DFT results

With TASK on r2SCAN geometries, we obtain for heavily Y-doped GaN (P6₃mc) at a doping level of 6.1×10²⁰ cm⁻³ (1.39% of Ga replaced) (periodic dopants in charge state q = 0, undoped lattice parameters from r2SCAN, w/o SOC) (remark: not checked against measurements) an rms electron–impurity matrix element times supercell volume at momentum transfer 0.40 Å⁻¹, 0.65 eV from the band edge of 28 eV Å³.

With r2SCAN, we obtain for 4H-SiC (P63mc) with Pb on 1.56% of the Si sites (7.6×10²⁰ cm⁻³) (periodic array of neutral dopants, site beside 4 C (hexagonal), at the undoped r2SCAN lattice, site symmetry 3m, no spin-orbit coupling) (remark: not checked against measurements; another form is close in energy, and other methods may prefer it) an rms electron–impurity matrix element times supercell volume at momentum transfer 1.18 Å⁻¹, 0.00 eV from the band edge of 19 eV Å³.

With HSE06 on r2SCAN geometries, we obtain for rutile GeO₂ (P42/mnm) with Cl/(Cl+O) = 3.12% (2.2×10²¹ cm⁻³) (periodic dopants in charge state q = 0, undoped lattice parameters from r2SCAN, w/o SOC) (remark: not checked against measurements) an rms electron–impurity matrix element times supercell volume at momentum transfer 0.90 Å⁻¹, 1.89 eV from the band edge of 59 eV Å³.

Calculations on 2H-MoS₂ (P63/mmc) substitutionally doped with oxygen to 7.7×10²⁰ cm⁻³ (2.08% of the sulfur sites) (layered bulk crystal, periodic neutral dopants, pristine r2SCAN+rVV10 cell, no SOC) with HSE06 on r2SCAN+rVV10 geometries (remark: not checked against measurements) yield an rms electron–impurity matrix element times supercell volume at momentum transfer 1.32 Å⁻¹, 0.00 eV from the band edge of 42 eV Å³.

With r2SCAN, we obtain for Ge:Pb (Fd-3m, [Pb] = 3.4×10²⁰ cm⁻³, 0.781% of Ge sites) (neutral dopants on a regular lattice, r2SCAN cell of the dopant-free crystal, SOC off, L valley used for the CBM) (remark: not checked against measurements) an rms electron–impurity matrix element times supercell volume at momentum transfer 0.96 Å⁻¹, 0.02 eV from the band edge of 39 eV Å³.

Calculations on BP (F-43m) with 3.12% of the P atoms replaced by Se (1.3×10²¹ cm⁻³) (periodic dopants in charge state q = 0, undoped lattice parameters from r2SCAN, w/o SOC) with HSE06 on r2SCAN geometries (remark: not checked against measurements) yield an rms electron–impurity matrix element times supercell volume at momentum transfer 0.69 Å⁻¹, 0.04 eV from the band edge of 9 eV Å³.

Calculations on P63mc AlN containing 1.3×10²¹ cm⁻³ of Y_Al substitutional defects (2.78% of Al sites) (periodic dopants in charge state q = 0, undoped lattice parameters from r2SCAN, w/o SOC) with r2SCAN (remark: not checked against measurements) yield an rms electron–impurity matrix element times supercell volume at momentum transfer 0.63 Å⁻¹, 0.80 eV from the band edge of 150 eV Å³.

Calculations on BP (F-43m) at a substitutional C doping level of 6.7×10²⁰ cm⁻³ (B-site dopant fraction x = 1.56%) (periodic dopants in charge state q = 0, undoped lattice parameters from r2SCAN, w/o SOC) with r2SCAN (remark: not checked against measurements) yield an rms electron–impurity matrix element times supercell volume at momentum transfer 0.69 Å⁻¹, 0.04 eV from the band edge of 64 eV Å³.